When InGaThBr6 in P-31c is calculated with r2SCAN+rVV10, the average QTAIM atomic volume of In is 31.9 Å3, the average QTAIM atomic volume of Ga is 23.7 Å3, the average QTAIM atomic volume of Th is 21.5 Å3 and the average QTAIM atomic volume of Br is 41.9 Å3.

We ran DFT-r2SCAN on Sr8Mg2Au in C2/m and found that its Sr–Au nearest-neighbor distance is 3.15 angstrom and its Sr–Mg nearest-neighbor distance is 3.57 angstrom.

We ran DFT-r2SCAN on La2IrAgZn in P2_1/m and found that its imaginary dielectric function ε2 (interband only) at 3 eV is 14 and its imaginary dielectric function ε2 (interband only) at 5 eV is 6.6.

We ran DFT-r2SCAN on Ti5Ge2Sb2 in Cmce and found that its number of electrons in occupied 5s states per Sb atom is 1.6, its centroid of the occupied Sb 5s PDOS (EF = 0) is -10.20 eV, its number of electrons in occupied 5p states per Sb atom is 3.7 and its centroid of the occupied Sb 5p PDOS (EF = 0) is -3.54 eV.

When La2Pd6B in R-3m is calculated with DFT-r2SCAN, the C_abs/V of a small sphere in water (400–700 nm) is 14 μm²/μm³ and the C_abs/V of a small sphere in water (700–1350 nm) is 5.4 μm²/μm³.

We ran DFT-r2SCAN on BaIn2ZrF8 in P2/m and found that its electron density-of-states effective mass is 0.82 m_e, its conduction band effective density of states Nc at 300 K is 1.9e+19 cm⁻³, its energy of the next conduction band above the lowest one is 0.92 eV, its effective mass (holes) is 1.6 m_e, its hole DOS mass mdh is 1.9 m_e and its effective valence band density of states (300 K) is 6.5e+19 cm⁻³.

We ran DFT-r2SCAN on V2Co3Rh3 in Pmmm and found that its real part of the dielectric function at 633 nm is -3.4 and its imaginary part of the dielectric function at 633 nm is 47.

We ran DFT-HSE06 on CuNiCr4Se8 in F-43m and found that its calculated electronic band gap is 0.00 eV.

We ran r2SCAN+rVV10 on Rb2Pa2PuTe6 in C2/m and found that its DOS at EF is 0.52 per eV per atom.

We ran DFT-r2SCAN on Sc2TiInN in P4/mmm and found that its number of electrons in occupied 5p states per In atom is 2.8, its centroid of the occupied In 5p PDOS (EF = 0) is -2.25 eV, its number of electrons in occupied 2p states per N atom is 4.2 and its centroid of the occupied N 2p PDOS (EF = 0) is -4.76 eV.

We ran r2SCAN+rVV10 on BaAg2OsBr8 in P-1 and found that its in-plane me* is 12 m_e, its electron density-of-states effective mass is 6.6 m_e, its conduction band effective density of states Nc at 300 K is 4.2e+20 cm⁻³, its separation between the lowest conduction band and the next one of the same spin is 0.00 eV, its effective mass (holes) is 3.9 m_e and its in-plane effective mass of holes is 3.4 m_e.

When C4H6FN3Zn in I-42d is calculated with r2SCAN+rVV10, the hull distance is 111 meV atom⁻¹, the cohesive energy is 4.51 eV atom⁻¹ and the ρ_calc is 2.09 g/cm^3.

When C2H6O6P2Pu in P2_1/c is calculated with DFT-HSE06, the calculated minimum direct band gap is 3.21 eV.

When YIrAl4 in Cmcm is calculated with DFT-r2SCAN, the L* (CIELAB colour) is 80, the a* value is 2, the b* value is 2 and the C* value in CIELAB color space is 3.

When CaRuRhP2 in I-4m2 is calculated with DFT-r2SCAN, the K0 is 124 GPa.

When IrVTe4 in Cm is calculated with r2SCAN+rVV10, the absolute local spin moment on V including SOC is 1.42 μB.

We ran DFT-r2SCAN on SrPdAgGe2 in I-4m2 and found that its number of electrons in occupied 4d states per Pd atom is 9.4, its centroid of the occupied Pd 4d PDOS (EF = 0) is -3.05 eV, its number of electrons in occupied 4d states per Ag atom is 9.8, its centroid of the occupied Ag 4d PDOS (EF = 0) is -5.33 eV, its number of electrons in occupied 4s states per Ge atom is 1.5 and its centroid of the occupied Ge 4s PDOS (EF = 0) is -8.68 eV.

When Ti5NbC6 in C2/m is calculated with DFT-r2SCAN, the C_abs/V of a small sphere in water (400–700 nm) is 9.4 μm²/μm³ and the C_abs/V of a small sphere in water (700–1350 nm) is 6.3 μm²/μm³.

We ran DFT-r2SCAN on La3AuC in P2_1/m and found that its imaginary dielectric function ε2 (interband only) at 3 eV is 9.4 and its imaginary dielectric function ε2 (interband only) at 5 eV is 5.9.

When C14H12N2O2 in P2_1/c is calculated with r2SCAN+rVV10, the effective mass of electrons normal to the (100) plane is 2.5 m_e, the electron effective mass me* along the c direction is 20 m_e and the me*[010] is 25 m_e.

We ran DFT-r2SCAN on Ca3La2Si4 in Pnma and found that its average QTAIM atomic volume of Ca is 14.8 Å3, its average QTAIM atomic volume of La is 25.6 Å3 and its average QTAIM atomic volume of Si is 35.1 Å3.

When Sc2WRu3 in P-3m1 is calculated with DFT-r2SCAN, the Fermi-level density of states g(EF) in the presence of SOC is 0.22 per eV per atom and the E_coh (SOC) is 6.13 eV atom⁻¹.

When Sr2Pd3AuGe4 in P-4m2 is calculated with DFT-r2SCAN (remark: metallic, and in good metals electrons carry most of the heat), the Pugh's ratio B/G is 2.98, the compressional wave velocity is 4.04 km s⁻¹, the vt is 1.94 km s⁻¹, the Debye-averaged speed of sound is 2.18 km s⁻¹, the Debye temp. is 239 K and the minimum lattice thermal conductivity is 0.60 W m⁻¹ K⁻¹.

When YSeBr in Pmmn is calculated with r2SCAN+rVV10 shifted to the HSE06 gap, the static index of refraction (electronic only) is 2.21, the clamped-ion dielectric permittivity ε(∞) is 4.86, the refractive index at 589 nm is 2.32, the long-wavelength refractive-index anisotropy is 0.174, the optical anisotropy Δn (589 nm) is 0.239 and the reciprocal dispersive power is 14.